| Compound | Case | Theory | Remark | Initial-state O 1s binding-energy shift (relative to its element's mean in the defect-free film) [eV] | Initial-state O 1s binding-energy shift (relative to the same atom without the defect) [eV] |
|---|---|---|---|---|---|
| amorphous form of InGaZnO4 | O atom (bonded to 2 Ga and 1 Zn; 3.70 Å from the defect) at interstitial H (charge -1; as a hydroxyl; nearest metals Ga at 2.5 Å, Ga at 2.7 Å, In at 2.8 Å, Ga at 3.2 Å and Zn at 3.2 Å) | r²SCAN | not checked against measurements; a learned potential made the glass; it may ionize in a larger cell; metals trap two of the electrons, and in HSE06 such forms are almost never as stable as charge +1; includes a lasting rearrangement of the glass; without the cell's charged background, about 0.2 eV higher per unit of positive charge; with the core hole its sign may differ | -0.50 | 0.09 |